With r²SCAN, we obtain for La8CoIn3 (P63mc, #186) an energy of formation of -0.41 eV per atom.

With r²SCAN, we obtain for Ac3Ga6O14 (P321) an energy of formation of -2.57 eV per atom.

With r²SCAN+U, we obtain for Li2FeAlO4 (Pc, #7) an energy of formation of -2.46 eV per atom.

Calculations on Y6Bi2SbTe3 (C2/m, #12) with r²SCAN+rVV10 yield an energy of formation of -1.42 eV per atom.

Calculations on Li4BiScO6 (C2) with r²SCAN yield an energy of formation of -2.18 eV per atom.

With r²SCAN, we obtain for La3Ag4In7 (C2/m, #12) an energy of formation of -0.47 eV per atom.

With r²SCAN+rVV10, we obtain for Ba6P2NF3 (C2/m, #12) an energy of formation of -2.17 eV per atom.

With r²SCAN, we obtain for YCoRh2B (P4/mmm, #123) an energy of formation of -0.63 eV per atom.